DFT results

Compound; Space group; System; Functional; Result; expt.
CuMoPt2; P4/mmm; -; EAM (force field); average volume per atom 14 Å3/atom; -
Ca2Ni11PdTa2; I4/mmm; -; N12; "electronic DOS in a window of about ±0.4 eV centered on the Fermi energy 0.789 states/eV per atom; enthalpy of mixing ΔH_mix from the P4/mmm end members CaTaPd6 and CaTaNi6 37.87 meV per atom"; -
K2Te5; C2/m; V_Te⁰ center (4-fold site), 28-site supercell; DFT-HSE06; "calculated maximum bandgap in the neighbourhood of the Fermi energy 0.717 eV; calculated electronic gap between occupied and empty levels 0.000 eV"; -
MgZn2S3; P63mc; neutral Mg interstitial, 36-atom cell; DFT-HSE06; calculated electronic gap between occupied and empty levels 1.537 eV; -
B3 beryllium sulfide; -; Br_S center, x_Br = 12.5%; LDA (VWN); "calculated maximum bandgap in the neighbourhood of the Fermi energy 1.825 eV; calculated electronic gap between occupied and empty levels 0.000 eV"; undoped BeS (F-43m): band gap 5.5 eV
Ca3V2O8; C2/m; Ir substituting for Ca (site 1 of 2), 1 in 12; DFT-HSE06; "net spin magnetic moment per cell 1 Bohr magnetons; largest atomic spin magnetic moment 0.640 Bohr magnetons"; -
Mg3Cd3Se2Te4; P3m1; In substituting for Cd (site 1 of 3), 1 in 9; DFT-r2SCAN; substitutional energy 1.2 eV; -
Ag3Ga2Sr; C2/m; -; PET-OMat-S (machine-learned potential); bulk elastic modulus 52 GPa; -